DFT results

According to HLE17, cubic double perovskite strontium aluminum niobate has a theoretical band gap of 3.3 eV.
At the WC level, IrNi3Ge2Si2 in Pm shows a theoretical band gap of 0.0 eV.